First-principles data

rhombohedral PbB2SnO6 in R-3, +3% strain applied along the [0001] axis
functional: r2SCAN meta-GGA
lowest optical phonon frequency at Γ (imaginary shown as negative): 80.19 cm-1
relative permittivity ε_r (electronic contribution, averaged over directions): 3.679
polarization-averaged long-wavelength refractive index: 1.918
n_e − n_o: -0.065

cubic ZrMnCoGe (zirconium manganese cobalt germanide) in F-43m
functional: r2SCAN meta-GGA
lowest optical phonon frequency at Γ (imaginary shown as negative): 198.8 cm-1